fcc Cu Σ19(331)[1-10] STGB containing a solute Ru atom, solute replacing Cu at the GB plane, 1.11 nm² of boundary per solute atom by r2SCAN meta-GGA (remark: this method missed its lab check) → segregation energy from a substitutional site in bulk Cu (negative if bound) 0.05 eV
Hf(NMe2)4 adsorbed on bare Ru(10-10), coverage 1.09 per nm², intact by r²SCAN+rVV10 → shortest bond from adsorbate Hf to surface Ru 2.78 Å, shortest bond from adsorbate N to surface Ru 2.14 Å, shortest bond from adsorbate H to surface Ru 1.98 Å, largest change in Hf-N bond length on adsorption 0.233 Å, largest change in C-H bond length on adsorption 0.042 Å, largest change in C-N bond length on adsorption 0.026 Å
SiCN etching in water (cluster Si(CH3)(NH2)2-NHSiH3, Si-N bond broken by 2 HF), 3 additional explicit water molecules, 1 M preassociated etchant, associative pathway by ωB97M-V/SMD//B3LYP-D4 (remark: this method missed its lab check) → Gibbs energy of the reactant complex relative to the separated reactants (25 °C) -0.5 kJ/mol, Gibbs energy of the first intermediate relative to the separated reactants (adduct, 25 °C) -38.1 kJ/mol, Gibbs energy of the second intermediate relative to the separated reactants (adduct, 25 °C) -71.3 kJ/mol, Gibbs energy of the third transition state relative to the separated reactants (Si-F forms, 25 °C) -53.3 kJ/mol, Gibbs energy of the third intermediate relative to the separated reactants (adduct, 25 °C) -87.1 kJ/mol, Gibbs energy of the fourth transition state relative to the separated reactants (H transfer, 25 °C) -54.9 kJ/mol
a-Ga-Zn-O (cation ratio Ga:Zn = 5:1), Ga atom (bonded to 5 O; 3.97 Å from the defect) at interstitial H (charge -1; as a hydroxyl; nearest metals Ga at 2.4 Å, Ga at 2.5 Å, Ga at 2.6 Å, Ga at 3.1 Å and Ga at 3.2 Å) by LAK on r²SCAN geometries (remark: such values missed their lab check; a learned potential made the glass; metals trap two of the electrons; includes a lasting rearrangement of the glass) → quadrupole coupling C_Q of ⁷¹Ga 11.8 MHz
distorted, bare (100) slab of cubic TaN, Si atom (bonded to 3 Cl, and to N of the surface) of intact adsorbed Si2Cl6, adsorption density 0.65 nm⁻² by PBEsol ΔSCF on r²SCAN+rVV10 geometries (remark: not checked against measurements; the thin slab distorts; the surface is metastable, as it has a lower form; partly dissociated, with a bond stretched by over 18%; the slab is probably too thin, so it may be 0.4 eV off) → core-level Si 2p3/2 binding-energy shift (relative to Si bonded to 3 Cl and Si in gaseous Si2Cl6, after adding the adsorbate-free surface's work function) -4.55 eV
a-InGaZnO4 (cooling rate 270 K/ps), H atom (neighbours Ga at 1.79 Å (which has 5 O), In at 1.97 Å (5 O); nearest O at 2.45 and 2.56 Å) at an O vacancy with one H 3.7 Å away (charge 0; as H on metal; the missing O was bonded to 2 In and 1 Ga; the metals nearest to the vacant site are In at 2.0 Å, Zn at 2.2 Å, Zn at 2.6 Å, Zn at 2.7 Å and Ga at 2.9 Å) by r2SCAN meta-GGA (remark: not checked against measurements; a learned potential made the glass; it may ionize in a larger cell) → isotropic ¹H hyperfine coupling 32 MHz, principal ¹H hyperfine value (smallest in size) 30.2 MHz, principal ¹H hyperfine value (middle in size) 31.3 MHz, principal ¹H hyperfine value (largest in size) 34.3 MHz
bare monoclinic ZrO2(-111), surface Zr atom (bonded to 6 O, and to Se of the adsorbate; 0.8 Å below the adsorbate-free surface's top heavy atom; one of 2 alike) beside reacted H2Se (split into HSe (on Zr) and H (on O)), coverage 0.75 per nm² by r²SCAN ΔSCF on r²SCAN+rVV10 geometries (remark: its lab check passed, but had no case like this; its calibration, in a metal, may not carry over; other products may be lower; less sure for a transition metal in a compound) → core-level Zr 3d5/2 binding energy (from the vacuum level of the adsorbate-free surface, calibrated to one measured line) 186.49 eV
bare monoclinic HfO2(001) substrate, ordered monolayer of the carboxylic acid C12H25NO2 (R-COOH → RCOO* + H*, R = 11-aminoundecyl, H* on a surface anion), 2.53 molecules per square nanometre, with 2 in the computational cell by optB88-vdW on rev-vdW-DF2 geometries (remark: not checked against measurements; the surface may rebuild to a lower form; includes a rearrangement of the surface) → reaction energy per molecule (from the uncoated surface and the gas, negative if favourable) -3.87 eV